Calculated properties

We ran r²SCAN+rVV10 on SnSeS (Pmn2_1) and found that its centre of gravity of the occupied S 3p states with respect to the top of the valence band is -2.22 eV.
When SrIn2As2 (P2_1/m) is calculated with r²SCAN+rVV10, the centre of gravity of the occupied As 4p states with respect to the top of the valence band is -2.70 eV.
When Cu3NbSe2S2 (Cmm2) is calculated with r²SCAN, the centre of gravity of the occupied S 3p states with respect to the top of the valence band is -3.70 eV.
When KIn5Br6 (C2/m) is calculated with r²SCAN+rVV10, the centre of gravity of the occupied Br 4p states with respect to the top of the valence band is -2.98 eV.
We ran r²SCAN+rVV10 on CsLiSnBr6 (P312) and found that its centre of gravity of the occupied Br 4p states with respect to the top of the valence band is -1.11 eV.
When CsCrP2Se5S2 (C2) is calculated with r²SCAN+rVV10, the centre of gravity of the occupied Se 4p states with respect to the top of the valence band is -2.34 eV, the per-atom electron population of the occupied S(3p) states is 4.6 and the centre of gravity of the occupied S 3p states with respect to the top of the valence band is -2.74 eV.
When CsTm2Cu3Se5 (Cmcm) is calculated with r²SCAN, the centre of gravity of the occupied Se 4p states with respect to the top of the valence band is -3.22 eV.
We ran r²SCAN+rVV10 on TlAgCd2Cl8 (P2/m) and found that its centre of gravity of the occupied Cd 4d states with respect to the top of the valence band is -7.74 eV, its per-atom electron population of the occupied Cl(3p) states is 5.5 and its centre of gravity of the occupied Cl 3p states with respect to the top of the valence band is -2.70 eV.